Calculated properties

PET-OMAD-S (machine-learned potential) predicts that Si$_{3}$Al$_{5}$ [Cmmm] has an E$_{f}$ of 0.1 eV/atom.
vdW-DF-cx predicts that Pd$_{2}$InGa [P4/mmm] has an E$_{f}$ of -0.5 eV/atom.